formula, space group, functional, remark, magnetic moment [μB/atom], experiment
Zn₄TiO₅, "P6₃/mmc, no. 194", r²SCAN+U, -, 0.00, -
Nb₂Se₅, "Pm, no. 6", r²SCAN+rVV10, the magnetic order is undecided, 0.13, -
nickel manganite, "Cm, no. 8", r²SCAN+U, -, 0.86, "NiMn2O4 (spinel, Fd-3m): saturation moment per atom = 0.25 μB"
ScHf₃N₅, "Cm, no. 8", r²SCAN, -, 0.00, -
IrV₂O₅, "P4/mmm, no. 123", r²SCAN+U, -, 0.00, -
La₂Pd₂S₅, "C2/m, no. 12", r²SCAN+rVV10, -, 0.00, -
NdInVN₃, "P4/mmm, no. 123", r²SCAN, 4f moments left out, 0.00, -
TlFeO(CO₃), "P6₃, no. 173", r²SCAN+U, -, 0.00, -
CuAuS, "Cmcm, no. 63", r²SCAN, -, 0.00, -
Cu6FeO8, Fm-3m, r²SCAN, -, 0.26, -
copper indium telluride, "Pmc2₁, no. 26", r²SCAN+rVV10, -, 0.00, -
SnGe₂, "Imm2, no. 44", r²SCAN, -, 0.00, -
NiAu₄S₃, "C2/m, no. 12", r²SCAN+rVV10, -, 0.00, -
CsSrBi, "Pnma, no. 62", r²SCAN+rVV10, -, 0.00, -
BaAuGaSe₃, "P4cc, no. 103", r²SCAN, -, 0.00, -
chalcopyrite lithium gallium telluride, -, HSE, -, 0.00, -
BaVO3, I4/mcm, r²SCAN+U, -, 0.00, -
MgMn₃CoNi₃, "R3̄m, no. 166", r²SCAN, -, 1.75, -
Mg₄In₂O₇, "P1̄, no. 2", r²SCAN, -, 0.00, -
Cd₄BeO₅, "P2₁/c, no. 14", r²SCAN, -, 0.00, -
SrIn₂GeO₆, "I4₁/acd, no. 142", r²SCAN, -, 0.00, -
Zn₃VO₅, "Pca2₁, no. 29", r²SCAN+U, the magnetic order is undecided, 0.11, -
NaReSiO₆, "P1̄, no. 2", r²SCAN+rVV10, -, 0.00, -
Zn₂AuSbO₆, "P4₂/mmc, no. 131", r²SCAN+rVV10, -, 0.00, -